Bi substituting for Cu at the Σ9 (221)[1-10] symmetric tilt grain boundary in fcc Cu, one Bi atom per 0.39 nm² of boundary, pulled along its normal at 0 K with the lateral lattice held, 80-site bicrystal 5.1 Å across at its narrowest with boundaries 12 Å apart, strain counted from the clean bicrystal's length, tension positive; DFT-PBEsol (remark: not fully relaxed); tensile stress at 18.75% strain: 10.4 GPa; tensile stress at 19.5% strain: 10.5 GPa; tensile stress at 21% strain: 9.9 GPa